Crystal	Space group	Functional	Result
LiCa4B3N6	Im-3m	r²SCAN	dω_max/dP 8.0 cm-1/GPa; Grüneisen parameter of the highest-frequency mode 0.42; lowest Grüneisen parameter among modes from 50 cm-1 upward -0.01; K0 92 GPa
Ba4ZrRu3O12	R-3m	r²SCAN	dω_max/dP 8.8 cm-1/GPa; Grüneisen parameter of the highest-frequency mode 1.44; lowest Grüneisen parameter among modes from 50 cm-1 upward 0.18; K0 131 GPa
Gd3CuO6	No. 2	r²SCAN	dω_max/dP 6.9 cm-1/GPa; Grüneisen parameter of the highest-frequency mode 1.43; K0 130 GPa
A15 trimolybdenum silicide	-	r²SCAN	dω_max/dP 2.5 cm-1/GPa; Grüneisen parameter of the highest-frequency mode 1.97; lowest Grüneisen parameter among modes from 50 cm-1 upward 1.5; K0 264 GPa